First-principles data

crystal	symmetry	method	remark	result
potassium cadmium phosphide (KCdP)	P4/nmm, tetragonal	GGA-PBEsol	doubtful	static dielectric constant 17.3
mercury zinc sulfide (HgZn₂S₃)	Imm2, orthorhombic	GGA-PBEsol	-	E_f -0.61 eV atom⁻¹